Formula	Space group	System	Method	Remark	Result
Sc2O2S	P-3m1	-	r2SCAN+rVV10	-	reciprocal of the direction-averaged inverse hole effective mass 0.720 m_e
LaWN3	Pmc21	-	PBEsol	-	average volume per atom 12.7 Å3/atom
Cd2SnSiP4	I-4	-	PET-OMat-S (machine-learned potential)	without LO-TO splitting	highest optical phonon frequency at Γ 437 cm-1
Cu8Al	I4/mmm	-	optPBE-vdW	-	formation energy per atom -0.08 eV/atom
CdZn2Te3	Cc	-	r²SCAN	-	reciprocal of the direction-averaged inverse hole effective mass 0.222 m_e
In5Al2As5Bi2	R3m	-	r²SCAN	-	theoretical density 5.719 g cm⁻³; average nearest-neighbor distance ⟨d_NN⟩ 2.606 Å; a 4.363 Å; lattice constant c 75.07 Å; average distance from the Bi site to its 4 nearest neighbors 2.799 Å
TiAu2	I4/mmm	[100] axis strained uniaxially by +2.4%	PBEsol+SOC	-	magnetic moment per atom 0.11 μ_B/atom
Ba2SrMg	Cmmm	-	PBEsol	-	average volume per atom 47.7 Å3/atom